First-principles data

## Na₃VSe₄ (No. 122), point defect Agᵢ
r2SCAN+rVV10 results
remark: may include the filling of a band
binding energy (BE) of one additional Ag atom: -0.59 eV